With HSEsol+SOC, we obtain for the (101) face of HgS (mercury sulfide) [P42/mnm] (14.4 Å film) an ionization potential (IP) of 6.52 eV. When HgS (phase not stated) is measured, the ionisation energy is 5.9 eV (photoelectric threshold).
With PET-OMat-S (machine-learned potential), we obtain for Sr6IrRhC6P4N2 [Pm] a formation enthalpy of -0.38 eV atom⁻¹.
Calculations on Sc4TiN4(100) surface [I4/m] (3.5 Å film) with HISS yield an ionization potential (IP) of 2.46 eV.
Calculations on Na3Ba3AsSb2 [P-62m] with GGA-PBEsol yield a reciprocal of the direction-averaged inverse hole effective mass of 0.235 m₀, a G_VRH of 19.82 GPa, an E_VRH of 48.74 GPa, a C11 of 50.62 GPa and a C12 of 16.73 GPa.
Calculations on the point defect Cr(Cu) in Cu3Au-type PdCu3 (1 in 24) with BEEF-vdW yield a mean density of states in a window of roughly ±0.4 eV centred on EF of 0.378 states/eV per atom, a near-EF spin polarization of 17.23 %, a cell spin magnetic moment of 3.604 μ_B and a highest spin magnetic moment among all atomic sites of 3.247 μ_B.
With GGA-PBEsol, we obtain for Y3RuAl3Sn2(10-10) surface [P-62m] (12.4 Å film) a workfunction of 3.40 eV.
Calculations on PuGe3 [Pm-3m] with optB86b-vdW (remark: not the ground state) yield a mean density of states in a window of roughly ±0.4 eV centred on EF of 1.543 states/eV per atom, a near-EF spin polarization of 61.44 % and a highest spin magnetic moment among all atomic sites of 4.836 μ_B.
Calculations on TiNb(110) surface [I4/mmm] (4.9 Å film) with GGA-PBEsol yield a workfunction of 3.57 eV.
Calculations on Cu2AlBSe4 [I-4] with HSE06 yield a theoretical largest energy gap near the Fermi level of 2.639 eV and a theoretical occupied-unoccupied gap of 2.639 eV.
With HSE12s, we obtain for Pd5Zn2Si(100) surface [Pbam] (5.4 Å film) a theoretical band gap Eg of 0.00 eV.
With r²SCAN, we obtain for WRh3(10-10) surface [P63/mmc] (9.4 Å film) a mean nearest-neighbour distance of 2.628 Å, a slab thickness between the outermost nuclei of 7.721 Å and a shortest nearest-neighbor distance of 2.584 Å.
Calculations on Ta4WMo [P4/mmm] with GGA-PBEsol yield a mean atomic volume of 16.8 A^3/atom.
Calculations on a neutral B interstitial in Ti2B3 [Cmcm] (50-atom cell) with r²SCAN yield a mean density of states in a window of roughly ±0.4 eV centred on EF of 0.288 states/eV per atom.
With HSE06, we obtain for Au4ZnGe(010) surface [Fddd] (4.5 Å film) (remark: doubtful: it includes the strain energy of another functional's geometry) a surface energy σ of 0.76 J/m^2.
With MS2, we obtain for MoVPt2Se8 [P2] (remark: doubtful: it includes the strain energy of another functional's geometry) a formation enthalpy of -0.46 eV atom⁻¹.
Calculations on ordered Cd0.5Zn0.5O(100) surface [Pna21] (5.9 Å film) with vdW-DF-cx yield an E_vac − E_CBM of 4.64 eV.
With HLE16, we obtain for SnGe3STe3 [Pm] a theoretical largest energy gap near the Fermi level of 0.600 eV and a theoretical occupied-unoccupied gap of 0.600 eV.
Calculations on B2 RuAl [Pm-3m] with r2SCAN+rVV10 yield a mean density of states in a window of roughly ±0.4 eV centred on EF of 0.735 states/eV per atom.
With HSE06, we obtain for the point defect Hg(In) in LaZnIn [P63mc] (1 in 8) a mean density of states in a window of roughly ±0.4 eV centred on EF of 0.416 states/eV per atom.
With r²SCAN, we obtain for the neutral point defect V(Sn) (next to 2 Cu and 6 Ni) in AgCuNiSn [R-3m] (32-atom cell, from the pure elements) an energy of formation of 1.01 eV.
With SevenNet-0 (machine-learned potential), we obtain for SrCaAl2O5 [Cm] a mean atomic volume of 12.3 A^3/atom.
Calculations on the neutral point defect Sc(V) in ScVF6 [Fm-3m] (32-atom cell) with r²SCAN (remark: doubtful: the run may have ended in a false, metastable or unconverged electronic or spin state) yield a near-EF spin polarization of 100 %.
With GGA-PBEsol, we obtain for BaZnGa [P63/mmc] a mean atomic volume of 27.5 A^3/atom.
With GGA-PBEsol, we obtain for the point defect Ge(Sb) (site 3 of 3) in ordered AlAs0.625Sb0.375 [P1] (1 in 6) a theoretical largest energy gap near the Fermi level of 0.514 eV and a theoretical occupied-unoccupied gap of 0.000 eV.